We ran DFT (PBEsol) on Mg2Ti2Ir2InAl in P-4m2 (+0.5% biaxial strain in the (001) plane) and found that its hole conductivity effective mass (directional harmonic mean) is 0.678 m₀, its median of the energy distribution of optical transitions is 2.363 eV, its strain energy E_s is 0.304 meV per atom and its average in-plane normal stress (+ tensile, − compressive) is 0.639 GPa.
We ran r2SCAN meta-GGA on AuRhS2 in P63/mmc and found that its theoretical density is 7.965 g/cc, its mean nearest-neighbor separation is 2.315 Å, its lattice parameter a is 3.545 Å, its length of lattice vector c is 13.94 Å and its average S-site bond length (4 nearest neighbors) is 2.349 Å.
When ScGe2SbTe5 in P3m1 is calculated with r2SCAN+rVV10, the volume per atom is 29.0 A^3/atom.
We ran HSE06 hybrid DFT on LaInOSe2 in #39 and found that its calculated electronic band gap is 1.69 eV.
When Ba3MgTa2O9 in P-3m1 (at 9 GPa) is calculated with HSE06 hybrid DFT, the calculated electronic band gap is 4.97 eV.
When Nb4Zn in #69 is calculated with MACE-MPA-0 (machine-learned potential), the Hill-averaged shear modulus G_H is 41.04 GPa, the Hill-averaged Young's modulus is 113.7 GPa, the ν (Hill average) is 0.385, the polycrystalline longitudinal elastic wave velocity v_l is 5.146 km s⁻¹, the shear sound speed (polycrystalline) is 2.223 km s⁻¹ and the elastic-constant Debye temperature T_D is 288.1 K.
When VNi3Se4 in #111 is calculated with DFT (PBEsol), the near-Fermi-level density of states (DOS, window half-width ≈ 0.2 eV) is 1.018 states/eV per atom.
We ran DFT (PBEsol) on Ce2IrGe in #11 and found that its magnetic moment per atom is 0.12 Bohr magnetons per atom.
When Co3Pd4Ni in #25 (+1% uniaxial strain along [010]) is calculated with HSE12s, the calculated electronic band gap is 0.00 eV.
When WPt4 in #87 (+1.2% biaxial strain in the (110) plane) is calculated with r2SCAN meta-GGA, the length of lattice vector c is 3.953 Å, the theoretical density is 20.74 g/cc, the mean nearest-neighbor separation is 2.745 Å, the minimum first-shell coordination distance d_min of Pt is 2.742 Å, the longest Pt–X distance (X = first-shell neighbor) is 2.913 Å and the relative change in the (110) interplanar spacing is -1.284 %.
We ran HSE06 hybrid DFT on Ni12InSi3 in #123 and found that its volume per atom is 10.9 A^3/atom.
We ran TASK on TlInF2 in #38 (remark: doubtful) and found that its hole conductivity effective mass (directional harmonic mean) is 1.582 m₀.
We ran r2SCAN+D3(BJ)-ATM on C5H6N4S in #4 and found that its calculated electronic band gap is 1.46 eV.
We ran rVV10 on FePdAs in #129 and found that its bulk modulus B_0 is 148 GPa.
We ran r2SCAN+D3(BJ) on 2H-NbS2 in #194 (+0.75% biaxial strain in the (0001) plane) and found that its near-Fermi-level density of states (DOS, window half-width ≈ 0.2 eV) is 0.915 states/eV per atom, its strain energy E_s is 1.551 meV per atom and its average in-plane normal stress (+ tensile, − compressive) is 1.842 GPa.
We ran r2SCAN+D3(BJ) on C8H12S4 in #2 (at 1 GPa) (remark: doubtful) and found that its electron effective mass is 2.04 m₀.
When RhNiCu2Al4 in #74 is calculated with optPBE-vdW (remark: doubtful: it includes the strain energy of another functional's geometry), the formation energy is -0.53 eV/atom.
When K2AuCuTe2 in C2/m is calculated with PET-OMat-S (machine-learned potential), the formation energy is -0.64 eV/atom.
We ran r2SCAN meta-GGA on Sc5PTe4 in #71 and found that its theoretical density is 5.271 g/cc, its mean nearest-neighbor separation is 2.806 Å, its lattice parameter a is 4.023 Å, its lattice parameter b is 5.737 Å, its length of lattice vector c is 20.91 Å and its average P-site bond length (6 nearest neighbors) is 2.691 Å.
We ran BLYP on Zr4Pt4SiGe3 in #6 and found that its near-Fermi-level density of states (DOS, window half-width ≈ 0.4 eV) is 0.297 states/eV per atom.
We ran DFT (PBEsol) on CdMnOS in #59 (spins parallel) and found that its calculated electronic band gap is 0.00 eV.
We ran r2SCAN meta-GGA on Au6Mn5 in Immm (at 4 GPa) and found that its calculated electronic band gap is 0.00 eV.
We ran r2SCAN meta-GGA on InMn4NiSe8 in #216 (remark: doubtful) and found that its formation energy is -0.71 eV/atom.
We ran HSE06 hybrid DFT on NbMo2Pt2Ga6 in #8 and found that its calculated electronic band gap is 0.00 eV.
We ran DFT-LDA on hexagonal diamond Si and found that its lowest optical-branch frequency at the BZ center (negative for an imaginary mode) is 92.28 cm-1.
We ran r2SCAN meta-GGA on Y6Ru4ZnCd in #123 (-2.25% uniaxial strain along [001], other dimensions held) and found that its mean nearest-neighbor separation is 2.950 Å, its minimum first-shell coordination distance d_min of Ru is 2.891 Å and its longest Ru–X distance (X = first-shell neighbor) is 2.976 Å.
We ran HSE06 hybrid DFT on Rb2SiSb2 in Ibam (+0.5% biaxial strain in the (010) plane) and found that its volume per atom is 39.9 A^3/atom.
When C11H12FIN4O3 in #1 (at 0.5 GPa) is calculated with HSE12s+SOC, the electron effective mass is 1.59 m₀.
We ran PBEsol+D3 on N in #2 and found that its electron effective mass is 1.42 m₀.
When Sc5FeTe4 in #87 (at 0.5 GPa) is calculated with BEEF-vdW, the near-Fermi-level density of states (DOS, window half-width ≈ 0.2 eV) is 0.592 states/eV per atom, the spin polarization around the Fermi energy is 48.09 % and the maximum local spin moment is 0.150 μ_B.
When MgSc2Ge2 in P4/mbm (+0.75% shear strain between [001] and [110]) is calculated with DFT (PBEsol), the near-Fermi-level density of states (DOS, window half-width ≈ 0.2 eV) is 0.347 states/eV per atom, the strain energy E_s is 0.269 meV per atom and the τ_shear is 0.616 GPa.
We ran r2SCAN meta-GGA on ordered Hf0.6Zr0.4N in #12 and found that its theoretical density is 11.16 g/cc, its mean nearest-neighbor separation is 2.242 Å, its lattice parameter a is 10.71 Å, its lattice parameter b is 3.201 Å, its length of lattice vector c is 7.867 Å and its β (conventional cell) is 119.6 °.